First-principles data

AuInSb (F-43m), (110) surface, 9.4 Å film; r2SCAN+SOC; work function: 4.35 eV